Calculations on Hf3VCN3 in Amm2 (spins alternating (100) planes) with GGA-PBE yield a net magnetization of 0.00 μB per atom.